Simulation summary

formula & system & functional & remark & Zr 5s weight in the hole orbital created by vertical ionization [%] & Zr 4d weight in the hole orbital created by vertical ionization [%] & portion of the vertically ionised orbital falling outside the shells occupied in the free atoms [%] & RMS radius of the orbital vacated by vertical ionization [Å] \\
\hline
gaseous ZrH & name: zirconium monohydride & ωB97M-V//ωB97X-D3(BJ) & a ground state's spin is unsure & 73 & 22 & 4 & 2.0 \\
gaseous ZrF(NH2) & name: amidofluorozirconium & ωB97M-V//ωB97X-D3(BJ) & a ground state's spin is unsure & 63 & 28 & 8 & 1.9 \\
gaseous ZrF(NMe2) & name: (dimethylamido)fluorozirconium & ωB97M-V//ωB97X-D3(BJ) & a ground state's spin is unsure & 59 & 31 & 8 & 1.9 \\